{"formula": "4H-silicon carbide", "case": "fluorine replacing carbon paired with antisite carbon on the silicon sublattice, 4H host, defect with charge -1 and Cs point-group symmetry", "xc": "HSE06 at r2SCAN's lattice", "average C–C bond length over 3 bonds to the defect C [angstrom]": 1.607, "bond length r(F–Si) in the defect centre [angstrom]": 1.610}